DFT results

## KGaSnS₄ [I-4, No. 82]
r2SCAN+D3(BJ) results
total (electronic + ionic) dielectric constant: 7.4

## NaBrF₂ [P6₃/mmc, No. 194]
HLE16 results
average ε_∞: 2.049
orientationally averaged refractive index in the long-wavelength limit: 1.431

## ScBr3 [Pm-3m]
LDA results
remark: without LO-TO splitting
highest optical phonon frequency at Γ: 195 cm-1

## AgCuIn₂Te₄ [I-42m, No. 121], (001) biaxial strain, ε = -1%
B3LYP results
computed VBM–CBM gap: 0.95 eV

## Sc₆Si₂GeSe₃ [C2/m, No. 12]
PBEsol results
cell volume per atom: 19.9 Å³ per atom

## Mo3N [P6322], on the lattice of Ti3N
HSE06 results
min. optical phonon freq. at Γ (imag. as negative): 71.53 cm-1

## MgAu₂Al [P6₃/mmc, No. 194]
r²SCAN results
density of states within about 0.2 eV of the Fermi energy: 0.199 states/eV per atom

## ZrMoZn4 [F-43m], +1% biaxial strain in the (111) plane
rMS-RPBEl results
cell volume per atom: 15.2 Å³ per atom

## BaAgAu₂Ga [I-4m2, No. 119]
PBEsol results
bulk modulus B: 71 GPa

## HfZr2SSe5 [Cm]
MS1 results
hole conductivity effective mass (directional harmonic mean): 0.303 m0

## CSi₅ [Imm2, No. 44]
r²SCAN results
theoretical density: 2.586 g/cm3
avg. NN distance r_NN: 2.063 Å
unit-cell parameter a: 3.555 Å
b: 10.81 Å
length of lattice vector c: 5.092 Å
mean distance d_avg of the 4 nearest atoms from the C site: 1.976 Å

## SrGa₂Se₄ [I422, No. 97]
r2SCAN+D4 results
average electron effective mass: 0.34 m0